DFT results

We ran r2SCAN on the (-122) face of Lu2ZrO5 (P-1) and found that its surface energy per unit area is 1.05 J m-2.

When HfSe5 (Cmcm) is calculated with vdW-DF3-opt2, the exfoliation energy normalised by in-plane area is 18.1 meV Å⁻².

We ran r2SCAN on Hf2Ta2C3 (R-3m) and found that its shear modulus of elasticity is 183 GPa and its E is 443 GPa.

We ran r2SCAN on Nb3S2 (I4/mmm) and found that its theoretical VBM–CBM gap is 0.00 eV.

We ran r2SCAN on TaV2W2Si10 (I4/mmm) and found that its principal plasma energy ratio ħω_p,mid/ħω_p,max is 1, its fraction of incident solar radiation absorbed by a flat surface is 53 %, its visible light transmission (VLT) at 200 nm film thickness is 0.00 %, its LSPR quality factor −ε′/ε″ (λ = 555 nm) is 0.00, its reflectance R at λ = 555 nm is 46 % and its reflectance difference between polarizations at 555 nm is 9 points.

We ran r2SCAN on MnInAlS4 (I-4) and found that its volume is 23.2 Å³ per atom.

We ran optB86b-vdW on SnP2Se6 (R3) and found that its theoretical VBM–CBM gap is 0.42 eV.

When Ag2MgGeTe4 (I-42m) is calculated with r²SCAN with the gap of HSE06, with independent particles, the max. principal optical refractive index extrapolated to zero photon energy is 3.15 and the E0 (Wemple-DiDomenico model) is 2.6 eV.